Task: estimate the r²SCAN result for a (110)-oriented Al2NiRu surface [P4/mmm, tetragonal] (10.5 Å thick film).
Answer: surface energy σ 2.15 J/m^2

Task: estimate the GGA-PBEsol result for a (11-20)-oriented MgTe5Zn4 surface [R3m, rhombohedral] (4.3 Å thick film).
Answer: surface energy σ 0.27 J/m^2

Q: What does GGA-PBEsol give for the (11-20) surface of In2AlSb3 [P3m1] (9.1 Å film)?
A: The surface energy σ is 0.47 J/m^2.

Q: What does PET-OMat-S (machine-learned potential) give for a (110)-oriented CrMnTe2 surface [P4/mmm, tetragonal] (11.5 Å thick film)?
A: The surface energy σ is 0.26 J/m^2.

Q: What does GGA-PBE give for a (010)-oriented CoTe2 surface [Pnnm, orthorhombic] (15.5 Å thick film) (remark: doubtful: it includes the strain energy of another functional's geometry)?
A: The surface energy σ is 0.21 J/m^2.

Task: estimate the WC result for a (0001)-oriented D019 AlZr3 surface (5.0 Å thick film) (remark: doubtful: it includes the strain energy of another functional's geometry).
Answer: surface energy σ 1.78 J/m^2

Task: estimate the r²SCAN result for the (11-20) surface of InAlAsBi [R3m] (15.6 Å film).
Answer: surface energy σ 0.49 J/m^2

Q: What does GGA-PBEsol give for a (111)-oriented L12 Co3Ta surface [Pm-3m, cubic] (6.2 Å thick film)?
A: The surface energy σ is 3.10 J/m^2.

Task: estimate the PET-MAD-S 1.6 (machine-learned potential) result for a (100)-oriented AsNbSi surface [P4/nmm, tetragonal] (8.7 Å thick film).
Answer: surface energy σ 2.03 J/m^2

Q: What does PET-OMAD-S (machine-learned potential) give for a (110)-oriented Al2GaN4Sc surface [P4mm, tetragonal] (4.3 Å thick film)?
A: The surface energy σ is 1.14 J/m^2.

Task: estimate the revPBE result for the (010) surface of WP2 [Cmc21] (16.7 Å film) (remark: doubtful: it includes the strain energy of another functional's geometry).
Answer: surface energy σ 1.30 J/m^2

Task: estimate the rev-vdW-DF2 result for the (11-20) surface of WC-type NbN [P-6m2] (8.7 Å film) (remark: doubtful: it includes the strain energy of another functional's geometry).
Answer: surface energy σ 3.33 J/m^2

Q: What does WC give for a (111)-oriented fluorite CdF2 surface [Fm-3m, cubic] (12.5 Å thick film) (remark: doubtful: it includes the strain energy of another functional's geometry)?
A: The surface energy σ is 0.53 J/m^2.

Task: estimate the GGA-PBE result for a (0001)-oriented D019 Fe3Ge surface [P6_3/mmc, hexagonal] (8.3 Å thick film) (remark: doubtful: it includes the strain energy of another functional's geometry).
Answer: surface energy σ 1.91 J/m^2

Task: estimate the LDA result for a (010)-oriented VW3 surface [Cmmm, orthorhombic] (6.7 Å thick film) (remark: doubtful: it includes the strain energy of another functional's geometry).
Answer: surface energy σ 3.85 J/m^2

Task: estimate the PET-OMat-S (machine-learned potential) result for a (110)-oriented HfN2Ti surface [P4/mmm, tetragonal] (6.5 Å thick film).
Answer: surface energy σ 1.09 J/m^2

Task: estimate the GGA-PBEsol result for a (001)-oriented BCo surface [Pnma, orthorhombic] (7.8 Å thick film).
Answer: surface energy σ 3.61 J/m^2

Q: What does GGA-PBEsol give for a (010)-oriented CoPW surface [Pnma, orthorhombic] (7.4 Å thick film)?
A: The surface energy σ is 2.88 J/m^2.

Task: estimate the LDA result for a (110)-oriented CoFe2Pd surface [P4/mmm, tetragonal] (7.8 Å thick film) (remark: doubtful: it includes the strain energy of another functional's geometry).
Answer: surface energy σ 2.68 J/m^2

Q: What does LDA give for a (100)-oriented NiPdSi2 surface [Pmn2_1, orthorhombic] (6.8 Å thick film) (remark: doubtful: it includes the strain energy of another functional's geometry)?
A: The surface energy σ is 2.03 J/m^2.

Q: What does EAM (force field) give for a (0001)-oriented dhcp Al surface (11.8 Å thick film)?
A: The surface energy σ is 0.61 J/m^2.
In experiments on Al (Fm-3m), the mean surface energy is 0.98 J/m² (solid-vapor surface).

Task: estimate the GGA-PBEsol result for a (100)-oriented GeO4Sn surface [I-4m2, tetragonal] (5.9 Å thick film) (remark: doubtful: it includes the strain energy of another functional's geometry).
Answer: surface energy σ 0.85 J/m^2

Q: What does LDA give for the (111) surface of Li3As [Pm-3m] (11.4 Å film) (remark: doubtful: it includes the strain energy of another functional's geometry)?
A: The surface energy σ is 0.62 J/m^2.

Task: estimate the MACE-MPA-0 (machine-learned potential) result for a (10-11)-oriented Li2N2Sn surface [P-3m1, trigonal] (5.0 Å thick film).
Answer: surface energy σ 0.78 J/m^2